Relaxed structures from a DFT study of C on Si's site near the interface of SiO2 on the polar faces of 4H-SiC (model 3)

They can include metastable forms and reference structures, such as a clean host or a free molecule. Learned potentials proposed many of the starting structures, and made any amorphous part.

A periodic cell (C92H8O62Si118), relaxed in r2SCAN:
280
Lattice="11.0972 0 0 -0.4268 11.089 0 -0.2774 0.1456 26.3739" pbc="T T T"
C 4.097 4.477 0.597
C 3.278 7.47 0.614
C 0.025 0.047 0.731
C 8.017 0.781 0.658
C 5.015 1.513 0.694
C 1.945 2.176 0.745
C 10.116 3.007 0.714
C 7.111 3.746 0.675
C 1.144 5.216 0.738
C 5.505 9.633 0.677
C 9.287 5.959 0.785
C 6.301 6.697 0.755
C 0.328 8.165 0.782
C 8.503 8.972 0.813
C 2.403 10.401 0.825
Si 3.701 2.739 1.233
Si 9.759 1.257 1.258
Si 6.722 2.015 1.306
Si 0.714 3.492 1.325
Si 8.832 4.234 1.306
Si 5.83 4.97 1.293
Si 2.856 5.726 1.268
Si 8.019 7.195 1.335
Si 5.01 7.932 1.309
Si 4.179 10.872 1.271
Si -0.115 6.45 1.358
Si 2.022 8.649 1.368
Si 10.223 9.439 1.393
Si 7.168 10.176 1.361
Si 1.612 0.535 1.606
C 9.722 1.272 3.187
C 6.718 2.014 3.194
C 3.714 2.754 3.161
C 0.739 3.495 3.219
C 8.845 4.232 3.203
C 5.848 4.974 3.186
C 2.877 5.723 3.177
C -0.104 6.456 3.243
C 8.009 7.212 3.222
C 5.007 7.936 3.201
C 7.161 10.159 3.234
C 4.162 10.882 3.19
C 2.034 8.663 3.255
C 10.172 9.422 3.273
C 1.607 0.539 3.397
Si 6.294 0.293 3.841
Si 8.432 2.505 3.826
Si 5.429 3.251 3.813
Si 2.451 3.996 3.822
Si 10.557 4.732 3.849
Si 7.568 5.47 3.826
Si 4.577 6.21 3.827
Si 6.72 8.429 3.844
Si 3.337 1.042 3.876
Si 0.304 1.79 3.894
Si 1.604 6.94 3.864
Si 9.72 7.693 3.869
Si 3.738 9.165 3.855
Si 0.762 9.883 3.936
Si 8.875 10.65 3.863
C 6.298 0.294 5.736
C 8.434 2.512 5.727
C 5.439 3.256 5.714
C 2.459 4 5.728
C 10.569 4.739 5.745
C 7.574 5.475 5.725
C 4.584 6.216 5.725
C 6.72 8.429 5.737
C 3.326 1.045 5.764
C 0.318 1.788 5.776
C 1.609 6.952 5.758
C 9.717 7.696 5.761
C 3.738 9.174 5.751
C 0.759 9.902 5.81
C 8.867 10.649 5.756
Si 6.721 2.024 6.344
Si 8.861 4.244 6.349
Si 5.864 4.984 6.344
Si 1.609 0.555 6.398
Si 9.711 1.286 6.376
Si 3.738 2.774 6.364
Si 0.755 3.514 6.378
Si 2.886 5.721 6.37
Si -0.098 6.466 6.38
Si 8.006 7.201 6.36
Si 5.013 7.937 6.365
Si 2.04 8.672 6.403
Si 10.142 9.417 6.404
Si 7.155 10.15 6.364
Si 4.169 10.896 6.378
C 6.721 2.026 8.229
C 3.734 2.777 8.249
C 8.872 4.253 8.232
C 5.864 4.991 8.232
C 8.014 7.207 8.245
C 1.607 0.562 8.293
C 9.718 1.286 8.254
C 0.762 3.518 8.269
C 2.885 5.729 8.262
C -0.089 6.48 8.271
C 5.012 7.939 8.255
C 2.038 8.683 8.293
C 10.147 9.426 8.295
C 7.158 10.146 8.253
C 4.163 10.899 8.261
Si 7.158 3.761 8.835
Si 10.993 0.065 8.926
Si 8.009 0.79 8.856
Si 5.005 1.543 8.871
Si 2.041 2.29 8.919
Si 10.147 3.011 8.871
Si 4.156 4.494 8.885
Si 1.182 5.245 8.905
Si 9.3 5.984 8.873
Si 6.309 6.718 8.865
Si 3.309 7.446 8.916
Si 0.332 8.202 8.936
Si 8.446 8.921 8.912
Si 5.445 9.665 8.88
Si 2.459 10.412 8.914
C 8.005 0.784 10.726
C 7.165 3.77 10.701
C 6.319 6.727 10.745
C -0.107 0.079 10.84
C 4.997 1.547 10.759
C 2.046 2.302 10.834
C 10.15 3.006 10.752
C 4.151 4.498 10.781
C 1.179 5.254 10.803
C 9.32 5.992 10.757
C 3.302 7.447 10.826
C 8.462 8.916 10.824
C 5.443 9.664 10.766
C 2.458 10.425 10.811
C 0.343 8.221 10.854
Si 6.726 2.037 11.283
Si 8.885 4.26 11.316
Si 5.877 4.999 11.313
Si 9.669 1.306 11.418
Si 0.739 3.534 11.414
Si -0.086 6.49 11.45
Si 8.029 7.17 11.428
Si 5.024 7.934 11.388
Si 7.159 10.152 11.371
Si 4.173 10.906 11.398
Si 1.611 0.576 11.451
Si 3.763 2.791 11.475
Si 2.876 5.713 11.463
Si 2.055 8.717 11.483
Si 10.161 9.448 11.503
C 6.721 2.022 13.093
C 8.914 4.277 13.144
C 5.859 5.01 13.133
C 7.152 10.13 13.237
C 9.617 1.317 13.338
C 0.708 3.548 13.296
C 5.034 7.906 13.263
C 4.198 10.906 13.291
C 1.615 0.615 13.351
C 2.87 5.696 13.412
C -0.061 6.511 13.361
C 8.038 7.129 13.351
C 2.093 8.754 13.416
C 3.796 2.801 13.471
C 10.175 9.477 13.463
Si 6.341 0.353 13.761
Si 0.234 1.827 13.841
Si 6.753 8.376 13.819
Si 8.29 2.674 13.863
Si 5.655 3.324 13.9
Si 10.515 4.799 13.91
Si 7.542 5.289 13.887
Si 4.63 6.167 13.865
Si 3.375 1.045 13.952
Si 2.387 3.946 14.041
Si 1.653 7.018 13.984
Si 9.725 7.706 14.006
Si 3.867 9.181 13.975
Si 8.798 10.67 13.962
Si 0.82 10.012 14.077
C 7.17 3.749 15.116
O 6.491 0.558 15.375
O 0.041 1.932 15.45
O 6.737 8.293 15.441
O 10.22 4.928 15.547
O 4.814 5.995 15.482
H 9.715 7.681 15.488
O 3.446 0.852 15.598
O 1.777 7.23 15.595
O 4.245 9.166 15.618
O 8.509 10.642 15.593
O 2.034 3.679 15.677
O 1.038 10.271 15.75
H 7.181 3.736 16.201
Si 7.176 11.09 16.409
Si 0.949 2.737 16.509
Si 5.6 8.776 16.483
Si 2.351 0.251 16.615
Si 10.557 5.007 17.143
Si 4.72 6.136 17.084
Si 1.87 6.925 17.172
O 1.631 1.521 17.321
O 6.354 9.976 17.266
O 8.041 1.182 17.386
O -0.044 3.502 17.521
O 0.739 5.872 17.478
O 5.338 7.571 17.509
O 3.203 6.108 17.561
O 5.479 4.907 17.774
O 9.479 5.683 18.137
O 1.71 8.216 18.095
O 2.611 10.788 18.056
Si 7.588 1.627 18.846
O 7.033 3.13 18.784
Si 5.811 4.113 19.128
C 2.143 11.033 19.256
O 6.425 0.675 19.473
O 4.508 3.238 19.595
Si 9.906 6.414 19.586
O -0.099 7.605 19.594
O 2.866 1.062 19.838
O 8.91 1.535 19.765
Si 1.547 8.373 19.75
O 1.404 10.192 19.846
O 3.333 8.512 19.852
O 8.425 6.881 20.122
O 6.319 5.13 20.26
O 10.433 5.127 20.481
O 5.889 7.692 20.458
Si 3.794 2.251 20.654
Si 6.971 6.537 20.75
Si 4.555 8.51 20.906
Si 6.095 0.419 21.047
O 5.156 10.003 21.276
Si 8.874 1.586 21.372
O 1.44 8.055 21.39
O 4.866 1.397 21.478
O 2.884 3.098 21.657
O 7.422 0.963 21.842
O 9.178 3.113 21.809
Si 10.257 4.332 21.872
O 10.023 0.639 21.987
O 2.361 5.698 22.088
O 3.942 7.802 22.238
O 7.195 6.346 22.348
Si 2.405 7.295 22.426
O 0.566 3.801 22.478
Si 2.132 4.19 22.614
O 9.662 5.377 22.938
O 8.748 9.604 23.256
Si 9.479 11.038 23.433
Si 8.273 5.956 23.468
O 1.97 7.587 23.993
O -0.141 11.049 24.088
O 2.665 4.151 24.162
O 8.709 7.257 24.305
O 8.994 0.806 24.444
Si 8.076 8.709 24.422
O 6.467 8.602 24.524
O 7.15 2.429 24.64
O 5.214 4.037 24.613
O 7.654 4.965 24.555
O 3.967 9.077 24.712
O 5.934 11.088 24.657
O 4.051 6.356 24.767
Si 3.868 4.774 25.092
Si 3.178 7.702 25.102
Si 7.567 0.981 25.177
Si 6.707 3.853 25.201
Si 5.391 9.649 25.197
Si 0.812 0.392 25.546
O 1.355 1.965 25.696
O 8.549 9.419 25.789
O 1.733 10.545 25.773
H 4.743 1.645 25.969
H 9.875 3.179 25.99
H 0.816 5.363 26.012
H 6.04 6.845 26.034
H 9.048 6.126 26.07
H 0.056 8.32 26.057

A periodic cell (C92H8O62Si118, charge +3, net moment 1 μB), relaxed in r2SCAN:
280
Lattice="11.0972 0 0 -0.4268 11.089 0 -0.2774 0.1456 26.3739" pbc="T T T"
C 4.114 4.497 0.543
C 3.269 7.495 0.542
C 8.027 0.784 0.648
C 7.139 3.766 0.641
C 5.501 9.646 0.644
C 0.03 0.046 0.725
C 5.032 1.53 0.671
C 1.969 2.158 0.707
C 10.131 3.004 0.707
C 1.155 5.21 0.715
C 6.308 6.71 0.725
C 9.296 5.964 0.764
C 0.33 8.171 0.762
C 8.503 8.977 0.793
C 2.42 10.432 0.798
Si 3.726 2.765 1.209
Si 2.866 5.742 1.23
Si 9.754 1.261 1.261
Si 6.741 2.033 1.285
Si 0.709 3.502 1.33
Si 8.843 4.245 1.3
Si 5.847 4.983 1.264
Si -0.113 6.452 1.348
Si 8.022 7.201 1.321
Si 5.008 7.944 1.27
Si 7.167 10.183 1.347
Si 4.201 10.893 1.267
Si 2.018 8.65 1.352
Si 10.214 9.437 1.391
Si 1.59 0.535 1.618
C 3.725 2.764 3.138
C 2.89 5.733 3.148
C 9.733 1.273 3.184
C 6.732 2.023 3.178
C 0.754 3.493 3.21
C 8.86 4.235 3.196
C 5.86 4.98 3.163
C -0.092 6.459 3.23
C 8.019 7.215 3.209
C 5.011 7.942 3.172
C 2.044 8.673 3.234
C 7.167 10.161 3.221
C 4.174 10.891 3.18
C 10.179 9.425 3.265
C 1.616 0.542 3.397
Si 6.306 0.301 3.834
Si 8.44 2.511 3.825
Si 5.443 3.259 3.801
Si 2.467 4.006 3.813
Si 10.565 4.739 3.849
Si 7.576 5.476 3.82
Si 4.589 6.218 3.81
Si 6.724 8.432 3.833
Si 3.75 9.171 3.845
Si 3.351 1.052 3.87
Si 0.308 1.794 3.901
Si 1.616 6.944 3.853
Si 9.725 7.695 3.867
Si 0.767 9.883 3.939
Si 8.877 10.652 3.862
C 6.312 0.295 5.73
C 8.448 2.512 5.725
C 5.453 3.258 5.705
C 2.474 4.003 5.719
C 10.585 4.74 5.742
C 7.588 5.476 5.72
C 4.598 6.218 5.712
C 1.624 6.954 5.747
C 6.731 8.429 5.73
C 3.751 9.175 5.743
C 3.34 1.048 5.759
C 0.331 1.789 5.779
C 9.73 7.696 5.759
C 0.772 9.902 5.81
C 8.879 10.647 5.756
Si 6.736 2.022 6.345
Si 5.878 4.985 6.342
Si 1.625 0.553 6.404
Si 9.725 1.284 6.383
Si 3.755 2.774 6.364
Si 0.773 3.515 6.382
Si 8.876 4.244 6.351
Si 2.903 5.722 6.369
Si -0.08 6.467 6.383
Si 8.019 7.201 6.363
Si 5.027 7.936 6.365
Si 2.056 8.67 6.406
Si 10.156 9.415 6.412
Si 7.168 10.148 6.368
Si 4.185 10.894 6.378
C 6.736 2.024 8.23
C 3.749 2.777 8.249
C 8.887 4.253 8.235
C 5.876 4.991 8.232
C 1.622 0.557 8.3
C 9.734 1.283 8.261
C 0.779 3.517 8.273
C 2.899 5.729 8.263
C -0.073 6.48 8.276
C 8.028 7.209 8.251
C 5.025 7.938 8.258
C 2.052 8.679 8.298
C 10.161 9.425 8.306
C 7.173 10.144 8.259
C 4.178 10.895 8.263
Si 7.173 3.757 8.84
Si -0.087 0.059 8.945
Si 8.028 0.785 8.871
Si 5.023 1.538 8.877
Si 2.061 2.283 8.928
Si 10.166 3.006 8.882
Si 4.171 4.491 8.895
Si 1.2 5.241 8.918
Si 9.318 5.983 8.884
Si 6.326 6.715 8.875
Si 3.326 7.441 8.93
Si 8.464 8.919 8.931
Si 5.464 9.659 8.892
Si 2.478 10.403 8.926
Si 0.35 8.2 8.954
C 8.025 0.78 10.745
C 7.175 3.767 10.704
C 5.014 1.543 10.762
C 2.066 2.291 10.84
C 10.168 3.001 10.762
C 4.162 4.499 10.792
C 1.193 5.248 10.818
C 9.335 5.994 10.769
C 6.335 6.725 10.755
C 3.316 7.442 10.842
C 8.479 8.915 10.849
C 5.464 9.66 10.779
C 2.476 10.413 10.823
C -0.09 0.073 10.862
C 0.356 8.22 10.878
Si 6.739 2.037 11.298
Si 8.892 4.261 11.32
Si 5.886 5.002 11.331
Si 0.759 3.523 11.43
Si 5.039 7.933 11.41
Si 7.173 10.152 11.409
Si 4.19 10.904 11.41
Si 1.631 0.566 11.471
Si 9.686 1.307 11.453
Si 3.78 2.79 11.487
Si 2.884 5.715 11.493
Si -0.073 6.49 11.476
Si 8.039 7.172 11.454
Si 2.068 8.709 11.514
Si 10.171 9.45 11.549
C 6.743 2.017 13.107
C 8.927 4.269 13.138
C 5.872 5.01 13.152
C 0.74 3.522 13.31
C 5.052 7.901 13.284
C 7.171 10.129 13.283
C 4.219 10.899 13.295
C 1.647 0.594 13.364
C 9.646 1.318 13.381
C -0.046 6.497 13.39
C 8.051 7.126 13.38
C 3.822 2.795 13.47
C 2.878 5.693 13.451
C 2.109 8.735 13.454
C 10.189 9.476 13.529
Si 6.351 0.355 13.794
Si 0.277 1.803 13.877
Si 8.305 2.678 13.884
Si 5.673 3.321 13.918
Si 10.54 4.765 13.888
Si 7.558 5.286 13.905
Si 4.639 6.167 13.893
Si 6.765 8.373 13.868
Si 3.401 1.041 13.955
Si 9.736 7.692 14.048
Si 3.881 9.18 13.989
Si 8.803 10.683 14.039
Si 2.417 3.932 14.067
Si 1.656 7.011 14.054
Si 0.853 10.004 14.128
C 7.188 3.754 15.131
O 6.468 0.593 15.407
O 0.188 1.826 15.497
O 10.255 4.78 15.51
O 4.789 6.007 15.514
H 9.719 7.633 15.53
O 6.734 8.288 15.495
O 3.502 0.867 15.596
O 4.248 9.183 15.625
O 2.101 3.647 15.706
O 1.716 7.229 15.691
O 8.478 10.725 15.671
O 1.134 10.245 15.803
H 7.202 3.755 16.217
Si 5.584 8.792 16.515
Si 7.13 11.161 16.484
Si 2.473 0.219 16.648
Si 1.079 2.651 16.558
Si 10.516 4.835 17.098
Si 4.658 6.143 17.11
Si 1.764 6.841 17.26
O 6.311 10.009 17.309
O 1.796 1.471 17.414
O 7.908 1.277 17.486
O 0.053 3.411 17.539
O 0.543 5.875 17.526
O 5.233 7.601 17.545
O 3.131 6.063 17.593
O 5.451 4.929 17.8
O 9.234 5.345 17.94
O 2.889 10.59 17.947
O 1.59 7.999 18.403
Si 7.601 1.761 18.974
O 7.028 3.274 19.033
Si 5.674 4.145 19.182
C 3.22 10.789 19.177
Si 9.434 6.087 19.383
O 10.288 7.464 19.381
O 4.452 3.113 19.49
O 6.507 0.769 19.689
Si 0.609 8.157 19.7
O 3.871 9.812 19.705
O 3.328 0.778 19.808
O 8.973 1.697 19.826
O 7.966 6.5 19.892
O 0.537 9.791 19.922
O 10.241 5 20.29
O 5.756 5.208 20.401
O 5.771 7.882 20.497
Si 3.888 2.189 20.672
Si 6.631 6.52 20.781
Si 4.714 8.999 20.964
O 1.137 7.638 21.156
Si 6.271 0.646 21.298
Si 9.039 1.692 21.433
O 2.843 3.026 21.56
O 4.998 1.585 21.664
O 5.491 10.203 21.694
Si 10.294 4.463 21.808
O 3.571 8.287 21.809
O 10.119 0.635 21.987
O 7.59 1.204 22.018
O 9.371 3.155 21.988
O 2.73 5.743 21.974
Si 2.336 7.308 22.207
O 7.06 6.411 22.342
O 0.674 4.153 22.364
Si 2.276 4.262 22.491
O 9.624 5.614 22.702
O 8.734 9.618 23.236
Si 8.233 6.007 23.382
Si 9.499 11.033 23.424
O 1.999 7.613 23.796
O 2.754 4.164 24.055
O -0.121 10.998 24.096
O 8.64 7.264 24.294
O 7.783 4.894 24.437
Si 8.047 8.73 24.402
O 9.042 0.809 24.459
O 6.439 8.618 24.495
O 7.151 2.421 24.639
O 5.295 4.133 24.565
O 3.954 9.11 24.627
O 5.955 11.104 24.636
O 4.053 6.399 24.692
Si 3.915 4.809 25.024
Si 3.158 7.73 24.987
Si 7.596 0.984 25.164
Si 6.773 3.875 25.154
Si 5.375 9.677 25.157
Si 0.793 0.383 25.543
O 1.393 1.956 25.7
O 8.537 9.426 25.773
O 1.775 10.608 25.78
H 4.766 1.655 25.946
H 9.886 3.176 25.982
H 0.812 5.344 25.99
H 9.05 6.127 26.048
H 6.055 6.86 26.003
H 0.042 8.326 26.038

A periodic cell (C92H8O62Si118, charge +4), relaxed in r2SCAN:
280
Lattice="11.0972 0 0 -0.4268 11.089 0 -0.2774 0.1456 26.3739" pbc="T T T"
C 4.113 4.497 0.539
C 3.269 7.498 0.534
C 8.025 0.781 0.643
C 7.137 3.764 0.634
C 5.501 9.646 0.641
C 0.027 0.039 0.721
C 5.031 1.53 0.664
C 1.976 2.137 0.689
C 10.132 2.998 0.701
C 1.157 5.202 0.709
C 6.304 6.708 0.72
C 9.295 5.96 0.757
C 0.327 8.167 0.754
C 8.501 8.971 0.778
C 2.425 10.439 0.78
Si 3.729 2.772 1.206
Si 2.866 5.745 1.228
Si 9.743 1.258 1.26
Si 6.74 2.035 1.278
Si 0.697 3.506 1.333
Si 8.835 4.244 1.295
Si 5.843 4.982 1.259
Si -0.119 6.449 1.344
Si 8.014 7.199 1.313
Si 5.003 7.945 1.264
Si 7.162 10.184 1.342
Si 4.205 10.896 1.266
Si 2.01 8.642 1.35
Si 10.205 9.431 1.389
Si 1.57 0.529 1.622
C 3.721 2.76 3.134
C 2.887 5.731 3.146
C 9.731 1.269 3.182
C 6.729 2.019 3.174
C 0.754 3.487 3.207
C 8.859 4.231 3.192
C 5.858 4.976 3.16
C -0.093 6.454 3.226
C 8.017 7.21 3.203
C 5.009 7.939 3.168
C 2.042 8.672 3.229
C 7.167 10.156 3.217
C 4.171 10.889 3.178
C 10.177 9.42 3.262
C 1.614 0.537 3.397
Si 6.304 0.298 3.832
Si 8.435 2.507 3.824
Si 5.441 3.257 3.799
Si 2.466 4.005 3.813
Si 10.559 4.737 3.848
Si 7.572 5.472 3.817
Si 4.587 6.215 3.809
Si 6.72 8.428 3.83
Si 3.749 9.168 3.842
Si 3.349 1.049 3.869
Si 0.302 1.79 3.903
Si 1.613 6.941 3.852
Si 9.72 7.69 3.865
Si 0.761 9.878 3.94
Si 8.873 10.647 3.862
C 6.309 0.29 5.728
C 8.445 2.507 5.723
C 5.449 3.252 5.703
C 2.471 3.998 5.718
C 10.582 4.735 5.74
C 7.585 5.471 5.718
C 4.595 6.213 5.711
C 1.62 6.95 5.746
C 6.728 8.423 5.729
C 3.747 9.17 5.741
C 3.336 1.043 5.758
C 0.328 1.784 5.779
C 9.727 7.691 5.757
C 0.768 9.897 5.81
C 8.876 10.642 5.755
Si 6.732 2.016 6.343
Si 8.873 4.238 6.349
Si 5.874 4.979 6.34
Si 1.622 0.548 6.405
Si 9.721 1.279 6.382
Si 3.752 2.769 6.363
Si 0.77 3.51 6.382
Si 2.901 5.718 6.368
Si -0.083 6.462 6.383
Si 8.016 7.196 6.362
Si 5.024 7.931 6.364
Si 2.054 8.665 6.407
Si 10.152 9.41 6.412
Si 7.164 10.143 6.367
Si 4.181 10.889 6.376
C 6.731 2.017 8.229
C 3.744 2.771 8.25
C 8.883 4.247 8.235
C 5.872 4.985 8.232
C 1.618 0.552 8.301
C 9.729 1.277 8.261
C 0.775 3.511 8.274
C 2.894 5.724 8.264
C -0.077 6.475 8.276
C 8.024 7.203 8.25
C 5.02 7.932 8.258
C 2.047 8.674 8.299
C 10.157 9.419 8.306
C 7.168 10.138 8.259
C 4.174 10.89 8.263
Si 7.17 3.749 8.838
Si -0.09 0.053 8.947
Si 8.023 0.777 8.871
Si 5.018 1.53 8.878
Si 2.057 2.276 8.931
Si 10.163 2.999 8.882
Si 4.167 4.484 8.896
Si 1.197 5.235 8.921
Si 9.316 5.977 8.886
Si 6.323 6.708 8.875
Si 3.322 7.434 8.932
Si 8.46 8.912 8.933
Si 5.459 9.652 8.893
Si 2.474 10.397 8.929
Si 0.347 8.193 8.957
C 8.017 0.773 10.745
C 7.169 3.762 10.702
C 5.005 1.539 10.764
C 2.059 2.287 10.843
C 10.162 2.995 10.762
C 4.154 4.493 10.793
C 1.186 5.244 10.82
C 9.33 5.99 10.771
C 6.329 6.721 10.755
C 3.308 7.437 10.844
C 5.455 9.655 10.78
C 2.468 10.409 10.825
C -0.097 0.068 10.863
C 0.35 8.215 10.88
C 8.473 8.91 10.85
Si 6.729 2.034 11.302
Si 8.881 4.259 11.325
Si 5.877 4.998 11.333
Si 0.748 3.522 11.439
Si 5.029 7.929 11.416
Si 7.162 10.148 11.414
Si 4.179 10.902 11.42
Si 1.621 0.564 11.482
Si 9.674 1.304 11.458
Si 3.77 2.787 11.5
Si 2.876 5.711 11.504
Si -0.08 6.488 11.489
Si 8.03 7.169 11.462
Si 2.059 8.707 11.526
Si 10.163 9.447 11.559
C 6.736 2.008 13.109
C 8.923 4.26 13.139
C 5.87 5 13.149
C 0.73 3.517 13.312
C 5.046 7.89 13.284
C 7.163 10.117 13.283
C 4.211 10.892 13.3
C 1.637 0.589 13.37
C 9.636 1.308 13.379
C -0.047 6.492 13.398
C 8.048 7.115 13.384
C 3.816 2.787 13.479
C 2.874 5.682 13.454
C 2.103 8.73 13.457
C 10.184 9.47 13.529
Si 6.34 0.348 13.806
Si 0.263 1.802 13.892
Si 8.289 2.679 13.899
Si 5.663 3.316 13.931
Si 10.528 4.765 13.911
Si 7.547 5.279 13.919
Si 4.634 6.158 13.904
Si 6.754 8.366 13.881
Si 3.387 1.033 13.982
Si 3.873 9.174 14.005
Si 2.402 3.927 14.088
Si 1.657 7.009 14.079
Si 9.729 7.689 14.065
Si 8.791 10.676 14.05
Si 0.845 10.002 14.152
C 7.176 3.752 15.139
O 6.467 0.586 15.411
O 0.155 1.829 15.502
O 10.216 4.784 15.518
O 4.821 5.987 15.509
H 9.709 7.636 15.544
O 6.726 8.277 15.501
O 3.478 0.849 15.612
O 4.249 9.177 15.627
O 2.074 3.635 15.709
O 1.748 7.225 15.698
O 8.468 10.709 15.672
O 1.116 10.243 15.809
H 7.188 3.755 16.224
Si 5.577 8.778 16.532
Si 7.126 11.15 16.499
Si 1.042 2.65 16.578
Si 2.45 0.208 16.689
Si 10.496 4.859 17.115
Si 4.673 6.109 17.114
Si 1.796 6.822 17.282
O 6.306 9.997 17.313
O 1.767 1.474 17.42
O 7.91 1.275 17.477
O 0.006 3.415 17.539
O 0.562 5.863 17.491
O 5.218 7.581 17.545
O 3.144 5.981 17.554
O 5.494 4.91 17.788
O 9.24 5.425 17.951
O 2.885 10.6 17.96
O 1.685 7.96 18.411
Si 7.619 1.756 18.974
O 7.059 3.27 19.031
Si 5.714 4.15 19.189
C 3.185 10.798 19.205
O 10.353 7.558 19.341
Si 9.487 6.204 19.383
O 4.482 3.137 19.513
O 6.525 0.766 19.686
Si 0.676 8.299 19.688
O 3.86 9.838 19.732
O 3.323 0.81 19.807
O 8.999 1.679 19.806
O 0.709 9.875 19.836
O 8.015 6.609 19.905
O 10.264 5.086 20.287
O 5.823 5.24 20.378
O 5.769 7.909 20.485
Si 3.902 2.195 20.677
Si 6.665 6.572 20.764
Si 4.71 9.019 20.972
O 1.161 7.611 21.125
Si 6.289 0.652 21.296
Si 9.062 1.708 21.411
O 2.862 3.032 21.573
O 5.017 1.589 21.665
O 5.508 10.213 21.706
Si 10.311 4.5 21.782
O 3.591 8.298 21.841
O 9.393 3.182 21.935
O 10.139 0.661 21.993
O 7.614 1.219 22.009
O 2.776 5.749 21.988
Si 2.338 7.315 22.177
O 0.686 4.18 22.346
O 7.074 6.449 22.336
Si 2.287 4.277 22.478
O 9.632 5.611 22.724
O 8.722 9.625 23.228
Si 8.238 6.021 23.372
Si 9.5 11.033 23.403
O 2.003 7.601 23.788
O 2.737 4.173 24.062
O -0.123 10.972 24.095
O 8.645 7.268 24.307
O 7.76 4.921 24.436
Si 8.047 8.731 24.39
O 9.061 0.799 24.471
O 6.439 8.621 24.505
O 7.177 2.429 24.638
O 5.282 4.106 24.571
O 3.947 9.12 24.636
O 5.956 11.113 24.638
O 4.075 6.401 24.706
Si 3.91 4.809 25.007
Si 3.159 7.726 24.957
Si 7.607 0.985 25.149
Si 6.771 3.88 25.137
Si 5.373 9.682 25.144
Si 0.777 0.371 25.531
O 1.407 1.942 25.707
O 8.538 9.426 25.77
O 1.787 10.634 25.784
H 4.765 1.656 25.938
H 9.886 3.172 25.976
H 0.815 5.336 25.984
H 9.045 6.125 26.04
H 6.05 6.857 25.998
H 0.037 8.32 26.029
